DFT results

[r2SCAN] tetragonal TiAu4(121) surface (space group I4/m, #87): work function Φ = 4.95 eV
[r2SCAN] Fe5Si (space group P-3m1), neutral Fe vacancy, Fe-rich: E_f = 1.34 eV
[r2SCAN] Sr2Mn3O8 (space group R-3m) (remark: the magnetic order is undecided): total magnetic moment per atom = 0.00 μ_B/atom
[r2SCAN] trigonal LaScPt2Ge2(10-12) surface (space group P-3m1, #164): E_surf = 1.18 J/m²
[PBEsol] orthorhombic PtGe2(001) surface (space group Pnnm, #58): E_surf = 1.16 J/m²
[r2SCAN] cubic RuPb (space group P213, #198): computed VBM–CBM gap = 0.00 eV
[r2SCAN+rVV10] YRh3 (space group P63/mmc), (11-22) surface: E_surf = 2.38 J/m²
[r2SCAN] tetragonal PdCu5Ga2(113) surface (space group P-4m2, #115): work function Φ = 4.68 eV
[HSE06] orthorhombic RaTm2O4 (space group Cmcm, #63) (remark: 4f levels left out): computed smallest direct band-gap energy Eg,dir = 4.45 eV, computed band gap in the presence of spin-orbit coupling = 4.32 eV
[r2SCAN+rVV10] Pd2Se3 (space group Cmcm): E_exf = 19.49 meV/Å^2
[r2SCAN] orthorhombic Ti2NiB2 (space group Cmmm, #65) (remark: the magnetic order is undecided): maximum local magnetic moment = 0.23 μ_B, saturation magnetization = 0.00 T, spin polarization ratio at the Fermi energy (absolute value) = 0.00 %, energy change from FM to the most stable non-FM ordering = -3 meV per magnetic atom
[r2SCAN] Mo2AlC MAX phase, O interstitial: O binding energy (one added atom) = 3.33 eV, change in cell volume induced by one extra oxygen atom = 4.9 Å3, change in total magnetization of the cell upon insertion of one O atom = 0.00 μ_B
[r2SCAN] monoclinic Zr8C2N3 (space group C2/m, #12): total magnetic moment per atom = 0.00 μ_B/atom
[r2SCAN] hexagonal PrNi5Sn(0001) surface (space group P63/mmc, #194): E_surf = 1.55 J/m²
[r2SCAN] monoclinic Rb3CuO2 (space group P21/c, #14): crystal density = 4.12 g cm⁻³, E_hull (compound itself excluded from the hull) = -77 meV atom⁻¹, atomisation energy per atom = 3.11 eV/atom
[HSE06] orthorhombic ZnGaON (space group Pmc21, #26): computed smallest direct band-gap energy Eg,dir = 1.82 eV, computed band gap in the presence of spin-orbit coupling = 1.79 eV